[scalar-relativistic ωB97M-V] free pair of neutral neon and niobium atoms, lowest electronic state found, classical scattering by the repulsive part of the potential, by centre-of-mass energy (remark: not checked against measurements): momentum transfer cross-section σmt at a collision energy of 100 eV = 3.09 Å², momentum transfer cross-section σmt at a collision energy of 300 eV = 1.77 Å², momentum transfer cross-section σmt at a collision energy of 1000 eV = 0.900 Å², momentum transfer cross-section σmt at a collision energy of 3000 eV = 0.413 Å²
[scalar-relativistic r²SCAN] free pair of neutral fluorine and titanium atoms, lowest electronic state found, classical scattering by the repulsive part of the potential, by centre-of-mass energy (remark: not checked against measurements): momentum transfer cross-section σmt at a collision energy of 100 eV = 2.16 Å², momentum transfer cross-section σmt at a collision energy of 300 eV = 1.25 Å², momentum transfer cross-section σmt at a collision energy of 1000 eV = 0.615 Å², momentum transfer cross-section σmt at a collision energy of 3000 eV = 0.255 Å²
[scalar-relativistic MP2] free pair of neutral beryllium and xenon atoms, lowest electronic state found, classical scattering by the repulsive part of the potential, by centre-of-mass energy (remark: not checked against measurements; less sure, as one determinant describes the pair poorly): momentum transfer cross-section σmt at a collision energy of 1000 eV = 0.640 Å², momentum transfer cross-section σmt at a collision energy of 3000 eV = 0.259 Å²
[scalar-relativistic ωB97M-V] free pair of neutral chromium and niobium atoms, lowest electronic state found, classical scattering by the repulsive part of the potential, by centre-of-mass energy (remark: not checked against measurements): momentum transfer cross-section σmt at a collision energy of 100 eV = 3.51 Å², momentum transfer cross-section σmt at a collision energy of 300 eV = 2.32 Å², momentum transfer cross-section σmt at a collision energy of 1000 eV = 1.33 Å², momentum transfer cross-section σmt at a collision energy of 3000 eV = 0.683 Å²
[scalar-relativistic CCSD(T)] free pair of neutral argon and iron atoms, lowest electronic state found, classical scattering by the repulsive part of the potential, by centre-of-mass energy (remark: not checked against measurements; less sure, as one determinant describes the pair poorly): momentum transfer cross-section σmt at a collision energy of 100 eV = 3.13 Å², momentum transfer cross-section σmt at a collision energy of 300 eV = 1.81 Å², momentum transfer cross-section σmt at a collision energy of 1000 eV = 0.950 Å², momentum transfer cross-section σmt at a collision energy of 3000 eV = 0.448 Å²
[scalar-relativistic PBE0] free pair of neutral potassium and zinc atoms, lowest electronic state found, classical scattering by the repulsive part of the potential, by centre-of-mass energy (remark: not checked against measurements): momentum transfer cross-section σmt at a collision energy of 100 eV = 3.46 Å², momentum transfer cross-section σmt at a collision energy of 300 eV = 1.98 Å², momentum transfer cross-section σmt at a collision energy of 1000 eV = 1.02 Å², momentum transfer cross-section σmt at a collision energy of 3000 eV = 0.504 Å²
[scalar-relativistic LDA] free pair of neutral antimony and barium atoms, lowest electronic state found, classical scattering by the repulsive part of the potential, by centre-of-mass energy (remark: not checked against measurements): momentum transfer cross-section σmt at a collision energy of 100 eV = 6.24 Å², momentum transfer cross-section σmt at a collision energy of 300 eV = 3.87 Å², momentum transfer cross-section σmt at a collision energy of 1000 eV = 2.14 Å², momentum transfer cross-section σmt at a collision energy of 3000 eV = 1.14 Å²
[scalar-relativistic r²SCAN] free pair of neutral carbon and sulfur atoms, lowest electronic state found, classical scattering by the repulsive part of the potential, by centre-of-mass energy (remark: not checked against measurements; the basis may hold a barely bound electron too tightly): momentum transfer cross-section σmt at a collision energy of 3000 eV = 0.153 Å²
[scalar-relativistic ωB97M-V] free pair of neutral oxygen and barium atoms, lowest electronic state found, classical scattering by the repulsive part of the potential, by centre-of-mass energy (remark: not checked against measurements): momentum transfer cross-section σmt at a collision energy of 100 eV = 3.10 Å², momentum transfer cross-section σmt at a collision energy of 300 eV = 1.93 Å², momentum transfer cross-section σmt at a collision energy of 1000 eV = 0.937 Å², momentum transfer cross-section σmt at a collision energy of 3000 eV = 0.430 Å²
[scalar-relativistic CCSD(T)] free pair of neutral iron and tin atoms, lowest electronic state found, classical scattering by the repulsive part of the potential, by centre-of-mass energy (remark: not checked against measurements; less sure, as one determinant describes the pair poorly): momentum transfer cross-section σmt at a collision energy of 100 eV = 4.46 Å², momentum transfer cross-section σmt at a collision energy of 300 eV = 2.77 Å²
[scalar-relativistic LDA] free pair of neutral hydrogen and magnesium atoms, lowest electronic state found, classical scattering by the repulsive part of the potential, by centre-of-mass energy (remark: not checked against measurements): momentum transfer cross-section σmt at a collision energy of 100 eV = 0.558 Å², momentum transfer cross-section σmt at a collision energy of 300 eV = 0.204 Å², momentum transfer cross-section σmt at a collision energy of 1000 eV = 0.0578 Å²
[scalar-relativistic LDA] free pair of neutral beryllium and molybdenum atoms, lowest electronic state found, classical scattering by the repulsive part of the potential, by centre-of-mass energy (remark: not checked against measurements): momentum transfer cross-section σmt at a collision energy of 100 eV = 2.17 Å², momentum transfer cross-section σmt at a collision energy of 300 eV = 1.19 Å², momentum transfer cross-section σmt at a collision energy of 1000 eV = 0.530 Å², momentum transfer cross-section σmt at a collision energy of 3000 eV = 0.216 Å²
[scalar-relativistic ωB97M-V] free pair of neutral chromium and cobalt atoms, lowest electronic state found, classical scattering by the repulsive part of the potential, by centre-of-mass energy (remark: not checked against measurements): momentum transfer cross-section σmt at a collision energy of 100 eV = 2.90 Å², momentum transfer cross-section σmt at a collision energy of 300 eV = 1.83 Å², momentum transfer cross-section σmt at a collision energy of 1000 eV = 1.01 Å², momentum transfer cross-section σmt at a collision energy of 3000 eV = 0.531 Å²
[scalar-relativistic ωB97M-V] an isolated pair of neutral Fe and Xe atoms, lowest electronic state found, classical scattering by the repulsive part of the potential, by centre-of-mass energy (remark: not checked against measurements): momentum transfer cross-section σmt at a collision energy of 100 eV = 4.53 Å², momentum transfer cross-section σmt at a collision energy of 300 eV = 2.81 Å², momentum transfer cross-section σmt at a collision energy of 1000 eV = 1.52 Å², momentum transfer cross-section σmt at a collision energy of 3000 eV = 0.799 Å²
[scalar-relativistic PBE0] free pair of neutral zinc and gold atoms, lowest electronic state found, classical scattering by the repulsive part of the potential, by centre-of-mass energy (remark: not checked against measurements): momentum transfer cross-section σmt at a collision energy of 100 eV = 4.67 Å², momentum transfer cross-section σmt at a collision energy of 300 eV = 3.00 Å², momentum transfer cross-section σmt at a collision energy of 1000 eV = 1.69 Å², momentum transfer cross-section σmt at a collision energy of 3000 eV = 0.947 Å²
[scalar-relativistic PBE0] free pair of neutral argon and copper atoms, lowest electronic state found, classical scattering by the repulsive part of the potential, by centre-of-mass energy (remark: not checked against measurements): momentum transfer cross-section σmt at a collision energy of 100 eV = 3.15 Å², momentum transfer cross-section σmt at a collision energy of 300 eV = 1.85 Å², momentum transfer cross-section σmt at a collision energy of 1000 eV = 0.987 Å², momentum transfer cross-section σmt at a collision energy of 3000 eV = 0.476 Å²
[scalar-relativistic LDA] free pair of neutral sodium and calcium atoms, lowest electronic state found, classical scattering by the repulsive part of the potential, by centre-of-mass energy (remark: not checked against measurements): momentum transfer cross-section σmt at a collision energy of 100 eV = 2.90 Å², momentum transfer cross-section σmt at a collision energy of 300 eV = 1.48 Å², momentum transfer cross-section σmt at a collision energy of 1000 eV = 0.684 Å², momentum transfer cross-section σmt at a collision energy of 3000 eV = 0.284 Å²
[scalar-relativistic MP2] free pair of neutral titanium and rhodium atoms, lowest electronic state found, classical scattering by the repulsive part of the potential, by centre-of-mass energy (remark: not checked against measurements; less sure, as one determinant describes the pair poorly; far from CCSD(T), as second order isn't enough): momentum transfer cross-section σmt at a collision energy of 100 eV = 3.59 Å², momentum transfer cross-section σmt at a collision energy of 300 eV = 2.36 Å², momentum transfer cross-section σmt at a collision energy of 1000 eV = 1.35 Å², momentum transfer cross-section σmt at a collision energy of 3000 eV = 0.693 Å²
[scalar-relativistic r²SCAN] an isolated pair of neutral Ba and Hg atoms, lowest electronic state found, classical scattering by the repulsive part of the potential, by centre-of-mass energy (remark: not checked against measurements): momentum transfer cross-section σmt at a collision energy of 100 eV = 6.07 Å², momentum transfer cross-section σmt at a collision energy of 300 eV = 3.96 Å², momentum transfer cross-section σmt at a collision energy of 1000 eV = 2.33 Å², momentum transfer cross-section σmt at a collision energy of 3000 eV = 1.30 Å²
[scalar-relativistic MP2] free pair of neutral strontium and cesium atoms, lowest electronic state found, classical scattering by the repulsive part of the potential, by centre-of-mass energy (remark: not checked against measurements): momentum transfer cross-section σmt at a collision energy of 100 eV = 6.23 Å², momentum transfer cross-section σmt at a collision energy of 300 eV = 3.68 Å², momentum transfer cross-section σmt at a collision energy of 1000 eV = 1.92 Å²
[scalar-relativistic CCSD(T)] free pair of neutral nitrogen and ruthenium atoms, lowest electronic state found, classical scattering by the repulsive part of the potential, by centre-of-mass energy (remark: not checked against measurements): momentum transfer cross-section σmt at a collision energy of 100 eV = 2.35 Å², momentum transfer cross-section σmt at a collision energy of 300 eV = 1.49 Å², momentum transfer cross-section σmt at a collision energy of 1000 eV = 0.753 Å², momentum transfer cross-section σmt at a collision energy of 3000 eV = 0.336 Å²
[scalar-relativistic PBE0] an isolated pair of neutral Br and La atoms, lowest electronic state found, classical scattering by the repulsive part of the potential, by centre-of-mass energy (remark: not checked against measurements): momentum transfer cross-section σmt at a collision energy of 100 eV = 5.57 Å², momentum transfer cross-section σmt at a collision energy of 300 eV = 3.40 Å², momentum transfer cross-section σmt at a collision energy of 1000 eV = 1.82 Å², momentum transfer cross-section σmt at a collision energy of 3000 eV = 0.962 Å²
[scalar-relativistic ωB97M-V] free pair of neutral oxygen and xenon atoms, lowest electronic state found, classical scattering by the repulsive part of the potential, by centre-of-mass energy (remark: not checked against measurements): momentum transfer cross-section σmt at a collision energy of 100 eV = 3.19 Å², momentum transfer cross-section σmt at a collision energy of 300 eV = 1.93 Å², momentum transfer cross-section σmt at a collision energy of 1000 eV = 0.931 Å², momentum transfer cross-section σmt at a collision energy of 3000 eV = 0.425 Å²
[scalar-relativistic LDA] free pair of neutral germanium and niobium atoms, lowest electronic state found, classical scattering by the repulsive part of the potential, by centre-of-mass energy (remark: not checked against measurements): momentum transfer cross-section σmt at a collision energy of 100 eV = 4.30 Å², momentum transfer cross-section σmt at a collision energy of 300 eV = 2.68 Å², momentum transfer cross-section σmt at a collision energy of 1000 eV = 1.45 Å², momentum transfer cross-section σmt at a collision energy of 3000 eV = 0.781 Å²